a-InGaZnO4:H_i, EF at the CBM, referenced to ½H2; HSE06 (relaxed in HSE06) (remark: a learned potential made the glass; the activation energy is too high, to judge by measurements); standard deviation among samples of the sum E_f(most stable site) + long-range Em, charge +1: 0.06 eV